First-principles data

- AlGa$_7$C$_6$ (space group Pm, No. 6): PBEsol (remark: doubtful: it relaxed to a cell whose proportions differ from the given one's by over 8%) mean electron effective mass 0.22 electron masses